crystal; space group; system; functional; remark; result
low-density amorphous InGaZnO4 (5.53 g/cm³); -; "Zn atom (with a share of the trapped electrons; neighbours O at 1.97, 1.98 and 2.10 Å; nearest metal Ga at 2.34 Å; 3.58 Å from the defect) at interstitial H (charge -1; as a hydroxyl; nearest metals In at 2.5 Å, Ga at 2.6 Å, In at 2.8 Å, In at 2.8 Å and Zn at 2.9 Å)"; HSE06 on r²SCAN geometries; "such values missed their lab check; a learned potential made the glass; it may ionize in a larger cell; metals trap two of the electrons, and in HSE06 such forms are almost never as stable as charge +1"; "⁶⁷Zn quadrupole coupling constant (C_Q) 21.2 MHz; quadrupole asymmetry parameter η 0.68"
O at the coincidence boundary between Ru (0001) and TiN (001); -; one solute atom per 1.01 nm², matched at 16:11 surface cells, rotated by 4.3°, TiN strained by 3.1% and -0.2%; DFT-PBEsol; "the same calculation in r2SCAN missed its lab check; an idealized interface, with no sites tried inside the TiN"; solute-induced change in the work of separation per solute atom in the Rice-Wang model, solute on the TiN side after fracture (negative = embrittling) -1.73 eV
a C vacancy near the interface of SiO2 on the polar faces of 4H-SiC; -; 0.6 Å into the 4H-SiC from interface 2, the C face, (000-1), of 4H-SiC against SiO2, at a site bonded to 4 Si; DFT-HSE06; one site in one model; "net spin moment of the cell at charge 0 0.00 μ_B; R_min(Si-Si) across the vacancy (charge 0) 2.48 angstrom"
gas-phase dissociative ionization e⁻ + MoMeF → MoF⁺ + CH3 + 2 e⁻; -; -; CCSD(T)//ωB97X-D3(BJ); not checked against measurements; thermochemical onset at 0 K 10.43 eV
adsorbed CO2 on Si(110):H with every surface Si site bearing one H; -; coverage 0.80 per nm², intact; r²SCAN+rVV10; -; "surface deformation energy 0.00 eV; ΔE_def of the adsorbate 0.00 eV; interaction energy of the deformed adsorbate and surface -0.15 eV; nonlocal dispersion contribution to the adsorption energy -0.09 eV; adsorption ΔZPE 0.01 eV; top harmonic vibrational wavenumber of the adsorbate 2404 1/cm"
the gas-phase reaction Pd(PMe3)3 → Pd(PMe3)2 + PMe3; -; -; PBE0-D3(BJ); not checked against measurements; "bond dissociation enthalpy at 298 K 87.7 kJ mol⁻¹; ΔS of reaction at T = 298 K and p = 1 bar 148 J/(mol K)"
Mo at the Σ5 (210)[001] symmetric tilt grain boundary in fcc Ir; -; one solute atom per 0.83 nm²; RPBE; "only its sign in r2SCAN was checked against measurements; the fracture surfaces are metastable"; change in Griffith work of interfacial separation per solute atom (Rice-Wang, negative if embrittling), solute at the energetically preferred site on either fracture surface -0.10 eV
the gas-phase dissociation NiCl2(NHMe2)⁺ (in loosely held pieces) → NiCl(NHMe2)⁺ + Cl; -; -; ωB97M-V//ωB97X-D3(BJ); "not checked against measurements; a ground state's spin is unsure"; dissociation energy (T = 0 K) 1.62 eV
defect-free In–O bond near the amorphous Al2O3/bixbyite In2O3(001) heterointerface; -; 0.3 Å into the amorphous Al2O3 from interface 1, total charge 0, reaction: In-O + H2 → In-H + H-O; RPBE; "one path at one site in one model; the bonds that change differ from those named; not checked against measurements"; Ea,fwd 0.19 eV
4H-SiC; P63mc, #186; sulfur-on-silicon substitution, 4H polytype, charge 0, on the Si site with 4 C at 1.88 to 1.89 Å, atom: S with 3 C at 1.80 to 1.81 Å, part of the defect; PBEsol ΔSCF on r²SCAN geometries; such values missed their lab check, which had only other elements; ΔEB(S 2p) relative to S_C (q = +2) -0.04 eV
gaseous ReOF; -; name: fluorooxorhenium; binary-encounter-Bethe (BEB) theory on Hartree-Fock orbitals with an ωB97M-V threshold; "not checked against measurements; Hartree-Fock's electronic state may differ from DFT's"; "electron-impact TICS at 10 eV 0.0401 Å²; electron-impact TICS at 12 eV 0.308 Å²; electron-impact TICS at 15 eV 0.880 Å²; electron-impact TICS at 20 eV 2.15 Å²; electron-impact TICS at 30 eV 4.24 Å²; electron-impact TICS at 50 eV 6.09 Å²"
gas-phase reaction between MoO2I2 and SiH4 yielding the addition product MoH(O)(SiH3O)I2; -; -; transition-state theory with Eckart tunneling on r²SCAN-D4//ωB97X-D3(BJ); "not checked against measurements; may be far slower at low pressure"; "log10 k at 100 °C (high-pressure limit, k in cm³ molecule⁻¹ s⁻¹) -25.0; log10 k at 200 °C (high-pressure limit, k in cm³ molecule⁻¹ s⁻¹) -22.5; log10 k at 300 °C (high-pressure limit, k in cm³ molecule⁻¹ s⁻¹) -20.9; log10 k at 400 °C (high-pressure limit, k in cm³ molecule⁻¹ s⁻¹) -19.7"